Computed values

When stannite Ag2CdGeSe4 (100) (film thickness 8.8 Å) is calculated with DFT (LDA), the electron affinity is 5.1 eV. When a two-dimensional crystal of monoclinic Hf2ZrSnS8 (C2/m) (thickness of 3 layers) is calculated with BEEF-vdW, the electron affinity is 5.8 eV. When the (010) surface of Hf2Se3 (P21/m) (11.0 Å film) is calculated with DFT-r2SCAN, the electron affinity is 4.2 eV. We ran vdW-DF2 on the (010) surface of CuCdAlS3 (Cm) (5.7 Å film) and found that its electron affinity is 3.9 eV. We ran HISS+SOC on orthorhombic MgCu2SnSe4 (010) (Pmn2_1) (film thickness 14.0 Å) (remark: doubtful: the k-points may have missed a band edge, or a crossing of bands) and found that its electron affinity is 5.4 eV. When orthorhombic Li3BrI2 (010) (Imm2) (film thickness 13.1 Å) is calculated with DFT-HSE06, the electron affinity is 2.0 eV. When orthorhombic RbCu2I3 (100) (Pnma) (film thickness 13.9 Å) is calculated with DFT-PBEsol, the electron affinity is 2.2 eV. When orthorhombic HgZnSeTe (100) (Pmn2_1) (film thickness 8.5 Å) is calculated with DFT-r2SCAN, the electron affinity is 4.0 eV.